At the DD-r2SCANH level, LuH2Cl in R-3m shows a theoretical E$_{g}$ (direct) of 3.471 eV.